| crystal | symmetry | case | method | result |
|---|---|---|---|---|
| Ru2Al3 | I4/mmm | Ru 3d5/2 core level | HSE | binding energy from the Fermi level 277.56 eV |
| Fe5Si2B | I4/mcm, no. 140 | 2p core orbital of iron, reference: LaFePO, in space group 129 | r²SCAN | binding energy from the Fermi level 707.22 eV; binding energy shift 0.42 eV; initial state part of the shift 0.40 eV; screening part of the shift 0.02 eV |
| Cu3Sn3S8 | R-3m, no. 166 | 2p core orbital of sulfur, reference: 2H-TaS2, in space group 194 | r²SCAN | binding energy from the Fermi level 161.28 eV; binding energy shift 0.47 eV; initial state part of the shift 0.57 eV; screening part of the shift -0.10 eV |
| NbPt | Pmma | Pt 4f core level, reference: platinum, in space group 225 | r²SCAN | binding energy from the Fermi level 72.21 eV; binding energy shift 1.14 eV; initial state part of the shift 0.67 eV; screening part of the shift 0.47 eV |
| Y2Pt2Sn | C2/c, no. 15 | 4f core orbital of platinum, reference: platinum, in space group 225 | r²SCAN | binding energy from the Fermi level 71.99 eV; binding energy shift 0.92 eV; initial state part of the shift 0.24 eV; screening part of the shift 0.67 eV |
| Chevrel-phase Mo3S4 | - | 3d core orbital of molybdenum, reference: molybdenum, in space group 229 | r²SCAN | binding energy from the Fermi level 227.58 eV; binding energy shift -0.32 eV; initial state part of the shift -0.15 eV; screening part of the shift -0.16 eV |
| dinickel boride (Ni2B) | I4/mcm, no. 140 | 1s core orbital of boron, reference: ZrB2, in space group 191 | r²SCAN | binding energy from the Fermi level 188.46 eV; binding energy shift 0.56 eV; initial state part of the shift 0.84 eV; screening part of the shift -0.28 eV |
| TaMn2 | P63/mmc | Ta 4f core level, reference: tantalum, in space group 229 | r²SCAN | binding energy from the Fermi level 22.38 eV; binding energy shift 0.78 eV; initial state part of the shift 0.81 eV; screening part of the shift -0.03 eV |